Computed values

- amorphous SiO2-doped Al2O3 (23 mol% SiO2): r2SCAN+rVV10 (remark: a learned potential made the glass) density 3.06 g/cm³
- a-ZnO-In2O3-SnO2-Ga2O3 (30.1 mol% SnO2, 17 mol% In2O3 and 13.7 mol% Ga2O3, balance ZnO): r2SCAN+rVV10 (remark: a learned potential made the glass) density 6.204 g/cm³, Young's modulus 107.235 GPa, mean coordination of the cations 5.082, mean bond length 2.043 Å, formation energy -1.769 eV/atom
- a-Si0.89Al0.11O1.08N0.58: r2SCAN+rVV10 (remark: a learned potential made the glass) density 2.63 g/cm³
- a-ZnO-In2O3-SnO2-Ga2O3 (30.3 mol% SnO2, 17 mol% In2O3 and 4.2 mol% Ga2O3, balance ZnO): r2SCAN+rVV10 (remark: a learned potential made the glass) density 6.19 g/cm³
- a-SiO2-Nb2O5-ZrO2-TiO2 (17.6 mol% Nb2O5, 8.2 mol% ZrO2 and 5.9 mol% TiO2, balance SiO2): r2SCAN+rVV10 (remark: a learned potential made the glass) density 3.206 g/cm³, Young's modulus 67.474 GPa, mean coordination of the cations 4.557, mean bond length 1.780 Å, formation energy -2.963 eV/atom
- amorphous Nb2O5-doped HfO2 (13 mol% Nb2O5): r2SCAN+rVV10 (remark: a learned potential made the glass) density 8.18 g/cm³
- a-Hf0.7Sc0.3O0.74N0.74: r2SCAN+rVV10 (remark: a learned potential made the glass) density 8.35 g/cm³
- a-BaO-Al2O3-SiO2 (32.5 mol% SiO2 and 20.5 mol% Al2O3, balance BaO): r2SCAN+rVV10 (remark: a learned potential made the glass) density 4.035 g/cm³, Young's modulus 63.805 GPa, mean coordination of the cations 5.419, mean bond length 2.303 Å, formation energy -3.229 eV/atom
- a-Sn0.42In0.37Zn0.21O1.605: r2SCAN+rVV10 (remark: a learned potential made the glass) density 6.57 g/cm³
- a-Se60Sb23As17: a learned potential density 4.779 g/cm³, number density 32.655 atoms/nm³, mean coordination 2.509
- amorphous Ge49Sb7Se22Te22: r2SCAN+rVV10 (remark: a learned potential made the glass) density 5.227 g/cm³, Young's modulus 32.807 GPa, mean coordination 3.080, mean bond length 2.585 Å, formation energy 0.001 eV/atom
- amorphous Hf56Ta44 oxide: r2SCAN+rVV10 (remark: a learned potential made the glass) density 8.395 g/cm³, Young's modulus 108.473 GPa, mean coordination of the cations 5.984, mean bond length 2.043 Å, formation energy -3.381 eV/atom